Computed values

HgMgS2 [R-3m], (11-20) surface, 5.9 Å film | WC | electron affinity: 3.5 eV